Simulation summary

When amorphous Hf0.65Ti0.35Ox is calculated with r2SCAN with HSE06's shift (remark: a learned potential made the glass), the computed Tauc gap is 4.24 eV and the refractive index at 633 nm is 2.223.